{"formula": "Zr4Rh2B11", "sg": "R-3m", "xc": "r²SCAN", "shear modulus of elasticity [GPa]": 159, "tensile modulus [GPa]": 394}